Computed values

HSE06 on r2SCAN geometries run on amorphous InGaZnO4, In atom (bonded to 5 O; 3.53 Å from the defect) at interstitial H (charge +1; as a hydroxyl; nearest metals Zn at 2.2 Å, Zn at 2.4 Å, In at 2.5 Å, Ga at 2.7 Å and Ga at 2.8 Å) (remark: such values missed their lab check, which had only other elements; a learned potential made the glass) finished: nuclear quadrupole interaction constant C_Q(¹¹⁵In) = -285 MHz